First-principles data

Compound, Space group, System, Functional, Cell volume per atom [Å³/atom]
ScW5, Cmmm, -, DFT (PBEsol), 16.1
ZrTa3Zn2, Fmm2, -, PET-OMat-S (machine-learned potential), 17.6
PdAgO2, Pmmm, -1% biaxial strain in the (001) plane, MACE-MPA-0 (machine-learned potential), 13.8
ZrW, Fd-3m, -, DFT (r2SCAN), 18.4
NiIn2, I4/mcm, -, hybrid DFT (HSE06), 18.6
Al2BP2As, I-4m2, -1% uniaxial strain along [100], PBEsol+D3(BJ), 17.6
Pd3TeS3Se2, Cm, -, hybrid DFT (HSE06), 19.5
Zr2Zn3Ga, Pmm2, -, r²SCAN+SOC, 17.0
MgCdSTe, R3m, +1% biaxial strain in the (0001) plane, MS1, 29.2
ordered Rb2S0.5Se0.5, P4/mmm, +0.5% biaxial strain in the (001) plane, DFT (r2SCAN), 41.5
K4AuI2Cl, P2/m, -, r²SCAN+D3(BJ)-ATM+SOC, 38.1
BeNa2I3Br, Cm, -, SevenNet-l3i5 (machine-learned potential), 37.6